Computed values

When SnPbGe2Te6 (No. 149) (+0.5% biaxial strain in the (0001) plane) is calculated with r2SCAN+SOC, the density of electronic states g(E) within roughly 0.2 eV on either side of the Fermi level is 0.302 states/eV per atom.